Computed values

LiLuF4 (space group I41/a); DFT (PBE); shear modulus (isotropic average) 34.1 GPa; Young's modulus (isotropic average) 89.9 GPa; Poisson's ratio of a randomly oriented polycrystal 0.317; second-order elastic constant C11 125 GPa; second-order elastic constant C12 50.5 GPa; second-order elastic constant C13 58.3 GPa